Cs2HgF5 [P4/mmm], neutral F-site vacancy (VF) (5-fold site), 32-atom cell by HSE12s => density of states within about 0.4 eV of the Fermi level 0.346 states/eV per atom
Ni3Cu2Al [P-3], neutral Al vacancy, 36-atom cell by HSEsol => density of states within about 0.4 eV of the Fermi level 0.260 states/eV per atom, spin polarisation near the Fermi level -24.44 %, net spin moment of the cell 7.51 μB, largest spin moment on one atom 0.921 μB
RuOs2Pd4 [C2/m] by r²SCAN+SOC (remark: doubtful: it includes the strain energy of another functional's geometry) => energy of formation 0.18 eV per atom
Ca2Pd2Cu [Immm], (100) surface, 8.5 Å film by rev-vdW-DF2 (remark: doubtful: it includes the strain energy of another functional's geometry) => surface energy 1.10 J/m²